Simulation summary

## Ti2TeSe6 (#12), 2D form, 1 layer
r2SCAN+D3(BJ) results
mean nearest-neighbor separation: 2.571 angstrom
thickness between the outermost atoms: 3.136 angstrom
lattice parameter a: 3.687 angstrom
b: 19.41 angstrom

## Ta2CoAl3 (P63/mmc), (10-10) surface, 4.4 Å film
GGA-PBEsol results
mean nearest-neighbor separation: 2.488 angstrom
slab thickness between the outermost nuclei: 2.927 angstrom
shortest interatomic contact: 2.432 angstrom

## (111)-oriented RhSn2 surface (#225), 10.9 Å film
r²SCAN results
mean nearest-neighbor separation: 2.724 angstrom
slab thickness between the outermost nuclei: 9.199 angstrom
shortest interatomic contact: 2.693 angstrom

## (11-20)-oriented Mn2ZnC surface (#166), 4.2 Å film
GGA-PBEsol results
mean nearest-neighbor separation: 2.043 angstrom
slab thickness between the outermost nuclei: 2.884 angstrom
shortest interatomic contact: 1.843 angstrom